According to r2SCAN, VBiMg2O6 (space group Cmcm) has a net magnetic moment of 0.00 μB/atom. According to vdW-DF-C09, NiPtCoCu (space group Pmmm) has a net magnetic moment of 0.65 μB/atom.